Simulation summary

La2YScO6 (space group No. 6), neutral La vacancy defect (Vac(La)) (site 2 of 2), 30-atom simulation cell; r²SCAN; total spin moment m_s of the cell: 1 μB; highest spin moment of any atom: 0.633 μB